Calculated properties

Task: estimate the r²SCAN+rVV10 result for the reaction O-H* + Ru(EtCp)2 → O-Ru(EtCp)* + EtCpH (Ru(EtCp)2 = bis(ethylcyclopentadienyl)ruthenium) at a full inhibitor layer of (tert-butyl)(dimethylamino)dimethylsilane (bound by SiMe2(tBu)(NMe2) + H* → SiC6H15* + C2H7N; 0.7 per nm²) on methylated amorphous SiO2 as a model for SiOCH, with 2.8 Si–CH3 nm⁻² and 1.4 OH nm⁻² (1.45 nm² cell) (remark: one patch of a glass that a learned potential made; the slab may have a lower form).
Answer: Bader atomic charge of the O atom taking part in the reaction, at the transition state -1.45 e, Bader atomic charge of the H atom taking part in the reaction, at the transition state 0.42 e, Bader atomic charge of the Ru atom taking part in the reaction, at the transition state 0.79 e and Bader atomic charge of the C atom taking part in the reaction, at the transition state -0.19 e

Task: estimate the r²SCAN+rVV10 result for the reaction [C2H3O2]* + Ru(tmm)(CO)3 → [C2H3O2]Ru(tmm)(CO)2* + CO (Ru(tmm)(CO)3 = tricarbonyl(trimethylenemethane)ruthenium) at a full inhibitor layer of acetic acid (bound by AcOH + OH* → C2H3O2* + H2O; 6.7 per nm²), less one molecule per cell, on amorphous HfO2 with 6.7 OH per nm² (1.19 nm² cell) (remark: an unconfirmed saddle; one patch of a glass that a learned potential made).
Answer: Bader atomic charge of the O atom taking part in the reaction, at the transition state -1.24 e, Bader atomic charge of the Ru atom taking part in the reaction, at the transition state 0.90 e and Bader atomic charge of the C atom taking part in the reaction, at the transition state 1.17 e

Q: What does r²SCAN+rVV10 give for the reaction Mo(cht)(CO)2* + H2 → Mo(cht)(CO)2(H2) (which leaves the surface) on amorphous Al2O3 with 7.2 OH per nm², carrying the product of Mo(cht)(CO)3 → Mo(cht)(CO)2* + CO (1.11 nm² cell) (remark: one patch of a glass that a learned potential made; the slab has a lower form)?
A: The Bader atomic charge of the O atom taking part in the reaction, at the transition state is -1.41 e and the Bader atomic charge of the Mo atom taking part in the reaction, at the transition state is 1.43 e.